Calculated properties

| Compound | Space group | Functional | E_above_hull [meV per atom] | Cohesive energy [eV per atom] | Mass per unit volume [g/cm3] |
|---|---|---|---|---|---|
| C8H12N6O7 | #4 | r²SCAN+rVV10 | 349 | 4.54 | 1.66 |